Calculated properties

| formula | space group | experiment | theory | result |
|---|---|---|---|---|
| ZnGeTeO6 | P312 | - | r²SCAN | optical dielectric constant 3.90; phonon contribution to the static permittivity 8.80; refractive index n 1.97; Δn 0.155; sub-bandgap reflectance 0.107; electronic polarisability 11.4 Å³ per formula unit |
| Cs2Sn2O3 | Pnma | - | r²SCAN and r²SCAN+rVV10 | optical dielectric constant 3.79; phonon contribution to the static permittivity 3.81; refractive index n 1.95; Δn 0.113; sub-bandgap reflectance 0.103; electronic polarisability 21.1 Å³ per formula unit |
| YFeGe2O7 | C2/m | - | r²SCAN+U and HSE06 | optical dielectric constant 3.66; phonon contribution to the static permittivity 9.71; refractive index n 1.91; Δn 0.058; sub-bandgap reflectance 0.098; electronic polarisability 15.3 Å³ per formula unit |
| Sn$_{2}$MgLa$_{6}$S$_{14}$ | #143 | - | HSE06 | optical dielectric constant 6.11; refractive index n 2.47; Δn 0.018; sub-bandgap reflectance 0.180; electronic polarisability 84.8 Å³ per formula unit |
| MoTeO$_{6}$ | #148 | - | r²SCAN | optical dielectric constant 6.30; phonon contribution to the static permittivity 47.6; refractive index n 2.51; Δn 0.071; sub-bandgap reflectance 0.185; electronic polarisability 14.7 Å³ per formula unit |
| BiBa$_{4}$AsO | #107 | - | r²SCAN and r²SCAN+rVV10 | optical dielectric constant 8.17; phonon contribution to the static permittivity 17.7; refractive index n 2.86; Δn 0.082; sub-bandgap reflectance 0.232; electronic polarisability 41.3 Å³ per formula unit |
| chromium potassium sulfate | #147 | - | r²SCAN+U and HSE06 | optical dielectric constant 2.67; phonon contribution to the static permittivity 3.84; refractive index n 1.63; Δn 0.051; sub-bandgap reflectance 0.058; electronic polarisability 13.5 Å³ per formula unit |
| half-Heusler ScPdBi | F-43m | - | HSE06 | optical dielectric constant 20.5; refractive index n 4.53; Δn 0.000; sub-bandgap reflectance 0.407; electronic polarisability 14.0 Å³ per formula unit |
| WZ gallium arsenide | - | GaAs (F-43m): electronic permittivity 10.92, refractive index 3.3 (298 K) | r²SCAN | optical dielectric constant 11.1; phonon contribution to the static permittivity 1.86; refractive index n 3.33; Δn 0.051; sub-bandgap reflectance 0.289; electronic polarisability 8.37 Å³ per formula unit |
| MoSeCl3 | C2/c | - | HSE06 | optical dielectric constant 4.59; refractive index n 2.14; Δn 0.342; sub-bandgap reflectance 0.132; electronic polarisability 16.1 Å³ per formula unit |
| lithium hexathiohypodiphosphate | #164 | - | HSE06 | optical dielectric constant 4.83; refractive index n 2.20; Δn 0.192; sub-bandgap reflectance 0.140; electronic polarisability 28.4 Å³ per formula unit |
| CaRhF6 | R-3 | - | PBEsol+U | optical dielectric constant 2.62; phonon contribution to the static permittivity 2.98; refractive index n 1.62; Δn 0.031; sub-bandgap reflectance 0.056; electronic polarisability 10.1 Å³ per formula unit |
| VCaO$_{2}$ | #166 | - | HSE06 | optical dielectric constant 4.45; refractive index n 2.11; Δn 0.054; sub-bandgap reflectance 0.127; electronic polarisability 5.92 Å³ per formula unit |
| alpha-manganese sulfate | - | - | HSE06 | optical dielectric constant 2.73; refractive index n 1.65; Δn 0.012; sub-bandgap reflectance 0.060; electronic polarisability 6.35 Å³ per formula unit |
| IrSF | P3m1 | - | r²SCAN and r²SCAN+rVV10 | optical dielectric constant 8.62; phonon contribution to the static permittivity 5.54; refractive index n 2.94; Δn 1.258; sub-bandgap reflectance 0.242; electronic polarisability 7.82 Å³ per formula unit |
| Nb$_{2}$Ba$_{4}$O$_{9}$ | #176 | - | r²SCAN | optical dielectric constant 3.75; phonon contribution to the static permittivity 14.2; refractive index n 1.94; Δn 0.111; sub-bandgap reflectance 0.102; electronic polarisability 30.4 Å³ per formula unit |
| TaFeMn$_{2}$O$_{6}$ | #146 | - | HSE06 | optical dielectric constant 5.03; refractive index n 2.24; Δn 0.082; sub-bandgap reflectance 0.147; electronic polarisability 15.3 Å³ per formula unit |
| Ag3NbTe4 | P-43m | - | HSE06 | optical dielectric constant 6.70; refractive index n 2.59; Δn 0.000; sub-bandgap reflectance 0.196; electronic polarisability 39.8 Å³ per formula unit |
| dibasic lead sulfate | #11 | - | HSE06 | optical dielectric constant 4.17; refractive index n 2.04; Δn 0.138; sub-bandgap reflectance 0.117; electronic polarisability 19.7 Å³ per formula unit |
| Cu$_{3}$K$_{3}$As$_{2}$ | #166 | - | HSE06 | optical dielectric constant 6.21; refractive index n 2.49; Δn 0.258; sub-bandgap reflectance 0.183; electronic polarisability 29.6 Å³ per formula unit |
| MoCaF$_{6}$ | #148 | - | HSE06 | optical dielectric constant 2.10; refractive index n 1.45; Δn 0.016; sub-bandgap reflectance 0.034; electronic polarisability 8.36 Å³ per formula unit |
| CaB$_{4}$O$_{6}$F$_{2}$ | #2 | - | HSE06 | optical dielectric constant 2.20; refractive index n 1.48; Δn 0.121; sub-bandgap reflectance 0.038; electronic polarisability 10.4 Å³ per formula unit |
| PbC$_{10}$N$_{2}$H$_{8}$Br$_{2}$ | #12 | - | r²SCAN and r²SCAN+rVV10 | optical dielectric constant 3.45; phonon contribution to the static permittivity 2.90; refractive index n 1.86; Δn 0.237; sub-bandgap reflectance 0.090; electronic polarisability 32.9 Å³ per formula unit |
| monazite praseodymium phosphate | - | - | r²SCAN | optical dielectric constant 3.30; phonon contribution to the static permittivity 7.38; refractive index n 1.82; Δn 0.070; sub-bandgap reflectance 0.084; electronic polarisability 7.79 Å³ per formula unit |